Computed values

Q: What does HSE06 on r2SCAN geometries give for an In atom (neighbours O at 2.05, 2.08, 2.08, 2.27 and 2.48 Å; nearest metal In at 3.17 Å; 4.04 Å from the defect) at an O vacancy (charge +1; the missing O was bonded to 2 In and 1 Zn; nearest metals In at 2.0 Å, In at 2.1 Å, Zn at 2.1 Å, Ga at 2.9 Å and Zn at 3.4 Å) in melt-quenched amorphous InGaZnO$_{4}$ (quench rate 3 K/ps) (remark: a learned potential made the glass; this form is never the stable one in HSE06)?
A: The net s spin on the atom (in its PAW sphere) is 0.005 electrons, the net p spin on the atom (in its PAW sphere) is 0.003 electrons and the net d spin on the atom (in its PAW sphere) is 0.001 electrons.